The etch step (*O)2SiCl2 + HCl(g) + H2O(g) → (*O)SiCl3 + *OH + H2O(g) (HCl breaking the Si-O back bond, with H2O as the proton's relay; once the site has reacted with 1 HCl) on OH-terminated amorphous SiO2 (4.1 OH nm⁻²) (1.45 nm² slab cell, reaction at the Si with starting bonds of 1.60 and 1.61 Å to O and 2.02 and 2.04 Å to Cl, of which the 1.61 Å one is cleaved) was studied in RPBE//r²SCAN+rVV10 (remark: not checked against measurements; one patch of a glass that a learned potential made; one site of one small amorphous model; the surface is metastable, as it has a lower form), where its co-adsorption energy of the two reactant molecules (negative if bound) equals -0.38 eV, its E_rxn (non-interacting products minus non-interacting reactants) equals -0.04 eV, its energy of the adsorbed products relative to the separated reactants equals -0.22 eV and its desorption energy of the gas-phase product equals 0.18 eV.